{"compound": "Pnma Ir2Si(010) on Fm-3m MgO(100)", "method": "r²SCAN+rVV10", "remark": "this method failed a lab check: work of separation", "work of separation [J/m²]": 0.998}
{"compound": "hexagonal MoTe2(0001)/Si(111) stack", "method": "r²SCAN+rVV10 with HSE06 band edges", "valence offset (film less substrate) [eV]": -0.0690, "conduction offset (film less substrate) [eV]": 0.0238}
{"compound": "CaMoO4(001)/monoclinic BiVO4(010) stack", "method": "r²SCAN+rVV10 with HSE06 band edges", "valence offset (film less substrate) [eV]": -1.21, "conduction offset (film less substrate) [eV]": 0.475}
{"compound": "NaF(100) on YOF(0001)", "method": "r²SCAN+rVV10", "work of separation [J/m²]": 0.473, "shortest distance across [Å]": 2.22, "interface dipole [eV]": -1.07}
{"compound": "CaF2(111)/BAs(110) stack", "method": "r²SCAN+rVV10 with HSE06 band edges", "valence offset (film less substrate) [eV]": -5.67, "conduction offset (film less substrate) [eV]": 2.07}
{"compound": "Ni9AlGe2", "space_group": "P4/mmm, no. 123", "method": "DFT (r2SCAN)", "bulk modulus [GPa]": 211}
{"compound": "RbCl(100)/Y2SiO5(10-1) stack", "method": "r²SCAN+rVV10 with HSE06 band edges", "valence offset (film less substrate) [eV]": -0.930, "conduction offset (film less substrate) [eV]": -1.20}
{"compound": "In0.25Ga0.75As/In0.6875Al0.3125As0.625P0.375 grown on In0.25Ga0.75As(001)", "method": "HSE06+SOC", "electron barrier from the first layer into the second [eV]": 0.307, "hole barrier from the first layer into the second [eV]": 0.214, "calculated first layer's gap [eV]": 0.883, "calculated second layer's gap [eV]": 1.40}